compound & system & method & remark & Si-29 contact hyperfine constant [MHz] & ²⁹Si dipolar hyperfine coupling T (A∥ = a_iso + 2T) [MHz] \\
\hline
Si & N-vacancy complex, charge 0, spin 1/2, about Cs symmetry, nucleus: Si with 4 Si at 2.36 Å, 5.92 Å from the atom with the most spin, mean of 2 alike & r2SCAN on HSE06 geometries & the isotropic part lacks core polarization & -13.4 & -2.06 \\